We ran SevenNet-l3i5 (machine-learned potential) on K$_{2}$P$_{2}$SO$_{5}$ (No. 44) and found that its softest optical mode frequency at q = 0 (negative if unstable) is -37.12 cm-1.

When CrAg$_{3}$Te$_{4}$ (chromium silver telluride) (No. 215) is calculated with MS2, the DOS near E$_{F}$ (about ±0.2 eV) is 0.578 states/eV per atom, the spin polarisation of the electronic states near the Fermi level is 21.41 % and the largest single-site spin moment (m$_{max}$) is 2.406 μ_B.

We ran DFT-PBEsol on ZrGa2 (P6/mmm) (+3% shear strain between [0001] and [11-20]) (remark: without LO-TO splitting) and found that its highest phonon wavenumber at q = 0 (without LO–TO splitting) is 300 cm-1.

When Cd3HgSTe3 (P3m1) (-1.5% uniaxial strain along [11-20], other dimensions held) is calculated with DFT-r2SCAN, the average nearest-neighbor distance is 2.715 Å, the shortest bond length from Hg to its first coordination sphere is 2.801 Å and the maximum first-shell bond length around mercury is 2.817 Å.

We ran TPSSh on sulfur (S) (No. 63) (at 8 GPa) and found that its calculated minimum direct band gap is 1.369 eV.

When Na$_{2}$Bi$_{2}$O$_{2}$SSe (No. 99) is calculated with BEEF-vdW, the directionally averaged hole effective mass (harmonic mean) is 0.799 m₀.

We ran DFT (LDA) on TaTi$_{2}$SiC$_{4}$ (No. 156) (remark: doubtful: it includes the strain energy of another functional's geometry) and found that its E$_{f}$ is -0.05 eV atom⁻¹.

When Rb2CdF2Cl2 (I4/mmm) is calculated with BEEF-vdW, the softest optical mode frequency at q = 0 (negative if unstable) is 52.24 cm-1.

When chalcopyrite magnesium silicon nitride is calculated with DFT-r2SCAN, the density is 3.160 g/cc, the average nearest-neighbor distance is 1.836 Å, the cell length a is 4.592 Å, the lattice parameter c is 8.012 Å and the average Mg-site bond length (4 nearest neighbors) is 2.093 Å. Experiment gives MgSiN2 (Pna21) a density of 3140 kg/m³ (ceramic, 300 K).

When the Ru-Rh compound RuRh (No. 59) is calculated with AM05, the DOS near E$_{F}$ (about ±0.2 eV) is 1.014 states/eV per atom and the mean carrier speed at the Fermi energy is 4.989 10⁵ m/s.

We ran BEEF-vdW on the Zr-Ti-Ag-Cu compound ZrTiAgCu (No. 99) and found that its DOS near E$_{F}$ (about ±0.4 eV) is 0.663 states/eV per atom and its E$_{mix}$ (ref. Ti$_{2}$AgCu and Zr$_{2}$AgCu, both P4mm) is 11.87 meV/atom.

When the Ca-Ga-Al compound Ca$_{2}$Ga$_{3}$Al (No. 8) is calculated with DFT (LDA), the V/N is 20.0 Å³ per atom.

We ran DFT-PBEsol on ilmenite zinc metastannate (+3.6% uniaxial strain along [0001]) and found that its V/N is 11.6 Å³ per atom.

We ran DFT-r2SCAN on AlIn$_{3}$N$_{2}$PAs (No. 8) and found that its mean nearest-neighbour (NN) separation for indium is 2.234 Å and its mean nearest-neighbour (NN) separation for aluminum is 1.866 Å.

When MgCdAs4 (F222) is calculated with PET-OMAD-S (machine-learned potential), the polycrystalline transverse sound velocity is 1.745 km/s and the θ$_{D}$ from elastic constants is 201.1 K.

We ran LAK on Ti$_{6}$AlInN$_{2}$ (titanium aluminum indium nitride) (No. 225) and found that its DOS near E$_{F}$ (about ±0.4 eV) is 1.072 states/eV per atom.

We ran BLYP on Ba$_{2}$CoAgC (barium cobalt silver carbide) (No. 123) and found that its E$_{f}$ is -0.14 eV atom⁻¹.

We ran DFT-PBEsol on Ti$_{6}$In$_{2}$O (titanium indium oxide) (No. 123) and found that its electrical resistivity at 300 K is 99.9 μΩ cm.

We ran SCAN on τ-manganese aluminum (-2.4% biaxial strain in the (110) plane) and found that its V/N is 12.8 Å³ per atom.

When Hf$_{2}$ZrCo$_{3}$Zn$_{3}$In$_{3}$ (No. 44) is calculated with DFT-r2SCAN, the density is 10.11 g/cc, the average nearest-neighbor distance is 2.734 Å, the cell length a is 4.485 Å, the length of lattice vector b is 13.46 Å, the lattice parameter c is 6.344 Å and the mean Zr–neighbor distance (8 nearest neighbors) is 2.771 Å.

We ran DFT-PBEsol on Mg$_{2}$Zn$_{3}$O$_{5}$ (magnesium zinc oxide) (No. 119) (remark: doubtful: two programs disagree under PBEsol) and found that its softest optical mode frequency at q = 0 (negative if unstable) is 75.69 cm-1.

We ran DFT-r2SCAN on the Mo-Ru compound MoRu$_{5}$ (No. 189) and found that its ρ$_{0λ}$ along c is 8.760 10⁻¹⁶ Ω m².

We ran AM05 on AlInSi$_{2}$O$_{7}$ (No. 5) and found that its CBM effective mass is 0.45 m₀.

When the Rh-Pt compound RhPt (No. 141) is calculated with vdW-DF (remark: without LO-TO splitting), the highest phonon wavenumber at q = 0 (without LO–TO splitting) is 192 cm-1.

When Mo4PdSi5 (P4/mmm) (on the lattice of Ru4PdSi5) is calculated with vdW-DF-C09 (remark: doubtful), the DOS near E$_{F}$ (about ±0.2 eV) is 0.890 states/eV per atom.

We ran DFT-HSE06 on chromium diboride (CrB$_{2}$) (No. 166) and found that its E$_{f}$ is -0.08 eV atom⁻¹. As measured, CrB2 (hexagonal, P6/mmm) has a formation enthalpy of -0.434 eV/atom.

When BeCd$_{2}$O$_{3}$ (beryllium cadmium oxide) (No. 44) (-1.6% biaxial strain in the (001) plane) is calculated with DFT-HSE06, the calculated minimum direct band gap is 1.945 eV, the strain energy is 2.421 meV/atom and the avg. in-plane stress (+ = tension) is -2.006 GPa.

When AgC2N3 (Pnma) is calculated with DFT-r2SCAN, the softest optical mode frequency at q = 0 (negative if unstable) is -43.19 cm-1, the average ε$_{∞}$ is 3.432 and the n$_{avg}$ (long-wavelength limit, mean over directions) is 1.853.

We ran DFT-r2SCAN on gamma''-NbNi$_{3}$ (No. 139) (+2% uniaxial strain along [001]) and found that its softest optical mode frequency at q = 0 (negative if unstable) is 170.3 cm-1.

We ran DFT-PBEsol on the Zr-Co-Al-In compound Zr$_{3}$Co$_{6}$Al$_{2}$In (No. 71) and found that its E$_{mix}$ (ref. ZrCo$_{2}$Al and ZrCo$_{2}$In, both Fm$\bar{3}$m) is 2.228 meV/atom, its VRH Poisson's ratio is 0.292, its longitudinal sound velocity v$_{l}$ (polycrystalline) is 6.024 km/s, its polycrystalline transverse sound velocity is 3.266 km/s and its θ$_{D}$ from elastic constants is 451.1 K.

When the La-Ni-In compound LaNiIn$_{3}$ (No. 119) is calculated with LAK, the DOS near E$_{F}$ (about ±0.2 eV) is 0.593 states/eV per atom.

We ran WC on TiVC (titanium vanadium carbide) (No. 31) and found that its DOS near E$_{F}$ (about ±0.2 eV) is 0.549 states/eV per atom.